Computed values

According to r2SCAN, FeMn (P4/mmm, no. 123) has a largest atom-resolved magnetic moment of 3.50 μB, a net magnetization of 1.15 T, an unsigned degree of spin polarisation at EF of 29 % and an energy of the lowest non-ferromagnetic order relative to the ferromagnetic state of -117 meV per magnetic atom.

At the r2SCAN+U level, V2SiO4 (Pmma, no. 51) shows a largest atom-resolved magnetic moment of 2.15 μB, a net magnetization of 0.00 T and an energy of the lowest non-ferromagnetic order relative to the ferromagnetic state of -227 meV per magnetic atom.

At the r2SCAN level, IrCeGe (I41md, no. 109) shows a largest atom-resolved magnetic moment of 0.84 μB, a net magnetization of 0.01 T, an unsigned degree of spin polarisation at EF of 18 % and an energy of the lowest non-ferromagnetic order relative to the ferromagnetic state of -9 meV per magnetic atom.

According to PBE, CoMnCr4C2 (Pmn21, no. 31) has a largest atom-resolved magnetic moment of 0.62 μB, a net magnetization of 0.00 T, an unsigned degree of spin polarisation at EF of 0.0 % and an energy of the lowest non-ferromagnetic order relative to the ferromagnetic state of -1 meV per magnetic atom.

At the r2SCAN+U+rVV10 level, CaMn2O4 (C2221) shows a largest atom-resolved magnetic moment of 3.31 μB, a net magnetization of 0.00 T and an energy of the lowest non-ferromagnetic order relative to the ferromagnetic state of -10.6 meV per magnetic atom. As measured, CaMn2O4 (orthorhombic, Pbcm) has an ordered moment of 3.6 μB (for Mn, 4.2 K).

According to r2SCAN, Ni3Co2Ca (P6/mmm, no. 191) has a largest atom-resolved magnetic moment of 1.98 μB, a net magnetization of 0.78 T, an unsigned degree of spin polarisation at EF of 84 % and an energy of the lowest non-ferromagnetic order relative to the ferromagnetic state of 10 meV per magnetic atom.

At the r2SCAN+rVV10 level, MoCu3I3Cl3 (R-3, no. 148) shows a largest atom-resolved magnetic moment of 1.89 μB and a net magnetization of 0.00 T.

According to r2SCAN, Ba2FeBe3As4 (P4/nmm) has a largest atom-resolved magnetic moment of 2.85 μB, a net magnetization of 0.00 T, an unsigned degree of spin polarisation at EF of 0.0 % and an energy of the lowest non-ferromagnetic order relative to the ferromagnetic state of -256 meV per magnetic atom.

According to r2SCAN+rVV10, VTi2KO6 (C2/m, no. 12) (remark: the magnetic order is undecided) has a largest atom-resolved magnetic moment of 1.43 μB, a net magnetization of 0.18 T and an energy of the lowest non-ferromagnetic order relative to the ferromagnetic state of 0.0 meV per magnetic atom.

At the r2SCAN level, CoFe3P4 (Pmc21, no. 26) shows a largest atom-resolved magnetic moment of 1.03 μB, a net magnetization of 0.00 T and an unsigned degree of spin polarisation at EF of 0.0 %.

At the PBE level, PtCo2 (Cmcm, no. 63) shows a largest atom-resolved magnetic moment of 1.86 μB, a net magnetization of 1.21 T, an unsigned degree of spin polarisation at EF of 59 % and an energy of the lowest non-ferromagnetic order relative to the ferromagnetic state of 119 meV per magnetic atom.

At the r2SCAN+U level, MnRbF3 (P63/mmc, no. 194) shows a largest atom-resolved magnetic moment of 4.25 μB, a net magnetization of 0.00 T and an energy of the lowest non-ferromagnetic order relative to the ferromagnetic state of -24.3 meV per magnetic atom.

At the r2SCAN level, Ni5Li4O10 (C2/m, no. 12) shows a largest atom-resolved magnetic moment of 1.29 μB, a net magnetization of 0.28 T, an unsigned degree of spin polarisation at EF of 100 % and an energy of the lowest non-ferromagnetic order relative to the ferromagnetic state of 8 meV per magnetic atom.

According to r2SCAN, RbYbPt8 (P6/mmm) has a largest atom-resolved magnetic moment of 0.40 μB, a net magnetization of 0.00 T, an unsigned degree of spin polarisation at EF of 0.0 % and an energy of the lowest non-ferromagnetic order relative to the ferromagnetic state of -10 meV per magnetic atom.

According to r2SCAN+U, NbFeO4 (C2/m, no. 12) has a largest atom-resolved magnetic moment of 3.93 μB, a net magnetization of 0.00 T and an energy of the lowest non-ferromagnetic order relative to the ferromagnetic state of -86 meV per magnetic atom.

According to r2SCAN+U, MnBe2I6 (Ibam, no. 72) has a largest atom-resolved magnetic moment of 4.46 μB, a net magnetization of 0.00 T and an energy of the lowest non-ferromagnetic order relative to the ferromagnetic state of -100 meV per magnetic atom.

At the r2SCAN level, Eu3As2O6 (R-3m, no. 166) shows a largest atom-resolved magnetic moment of 6.75 μB, a net magnetization of 1.45 T, an unsigned degree of spin polarisation at EF of 99 % and an energy of the lowest non-ferromagnetic order relative to the ferromagnetic state of 6 meV per magnetic atom.

At the r2SCAN level, FeRa3O5 (Ibam, no. 72) shows a largest atom-resolved magnetic moment of 2.83 μB, a net magnetization of 0.00 T and an energy of the lowest non-ferromagnetic order relative to the ferromagnetic state of -2 meV per magnetic atom.

According to r2SCAN+U, LiMn3O6 (Pmn21) has a largest atom-resolved magnetic moment of 3.30 μB, a net magnetization of 1.18 T and an energy of the lowest non-ferromagnetic order relative to the ferromagnetic state of 2.6 meV per magnetic atom.

At the r2SCAN level, CeSrN2 (R3m, no. 160) (remark: the magnetic order is undecided) shows a largest atom-resolved magnetic moment of 0.31 μB, a net magnetization of 0.01 T, an unsigned degree of spin polarisation at EF of 73 % and an energy of the lowest non-ferromagnetic order relative to the ferromagnetic state of -1 meV per magnetic atom.

At the r2SCAN level, Cu11Cs14O13 (P1, no. 1) (remark: the magnetic order is undecided) shows a largest atom-resolved magnetic moment of 0.50 μB, a net magnetization of 0.01 T and an energy of the lowest non-ferromagnetic order relative to the ferromagnetic state of 0.0 meV per magnetic atom.

According to r2SCAN+U, CrYbTeO6 (P-31c, no. 163) has a largest atom-resolved magnetic moment of 2.38 μB and a net magnetization of 0.00 T.

According to PBE, ScSmSi (P4/nmm, no. 129) (remark: 4f moments left out) has a largest atom-resolved magnetic moment of 0.24 μB, a net magnetization of 0.16 T, an unsigned degree of spin polarisation at EF of 44 % and an energy of the lowest non-ferromagnetic order relative to the ferromagnetic state of 15.8 meV per magnetic atom.

At the r2SCAN level, ScEuO3 (Pnma, no. 62) shows a largest atom-resolved magnetic moment of 5.95 μB, a net magnetization of 1.11 T and an energy of the lowest non-ferromagnetic order relative to the ferromagnetic state of 3 meV per magnetic atom.